- free-standing GeO₂(101) thin film (rutile, P42/mnm, 6 cation layers), relaxed in-plane lattice parameters, as-cut surface areas, clean surfaces: PBEsol on r²SCAN+rVV10 geometries (remark: not checked against measurements) surface energy (mean of both faces) 1.63 J m-2, relative energy with respect to the bulk rutile phase (P42/mnm) 391.7 meV per cation, abs. face-to-face vacuum-level offset 0.00 eV